compound; space group; theory; electronic density of states near the Fermi level (within about 0.4 eV) [states/eV per atom]; spin polarization near the Fermi level [%]; largest local magnetic moment (spin contribution) [μ_B]; E_mix (ref. Y3MnAl3Ge2 and Y3MnAl3Si2, both P-62m) [meV per atom]
Y3MnAl3SiGe; P-6, hexagonal; MS2; 0.423; -33.48; 2.390; 0.246